First-principles data

We ran HISS+SOC on Ba3ZnAlSn2 [Imm2] and found that its calculated band gap is 0.0 eV.
We ran MS1 on Zr2Ta2FeCo [P4212] and found that its calculated band gap is 0.0 eV.
We ran GLLB-SC on CdZn₅B₂P₂O₁₄ [P1] and found that its calculated band gap is 5.5 eV.
We ran HSE06 on FeScC₂ [P4/nmm] and found that its calculated band gap is 0.0 eV.
We ran PBEsol+D3 on Ga₄CdP₄Se [Cm] and found that its calculated band gap is 1.1 eV.
When TiNiPtAl [F-43m] is calculated with HSE06, the calculated band gap is 0.0 eV.
When Rh₃W [I4/mmm] is calculated with HSEsol, the calculated band gap is 0.0 eV.
When Ga₄In₃P₆As [R3m] (+3% (0001) biaxial strain, out-of-plane dimension fixed) is calculated with HSE06, the calculated band gap is 1.1 eV.
We ran PBEsol on Pb5S2SeTe2 [I4mm] (at 1.5 GPa) and found that its calculated band gap is 0.2 eV.
When ZnHg₂PbSe₄ [R3m] (in the PbHg₂ZnS₄ lattice) is calculated with PBEsol0, the calculated band gap is 1.8 eV.
When Cu₂Pt₃ [R-3m] is calculated with HISS, the calculated band gap is 0.0 eV.
When LaZn2GeC [Cmcm] (+1.6% biaxial strain in the (001) plane) is calculated with MVS, the calculated band gap is 0.0 eV.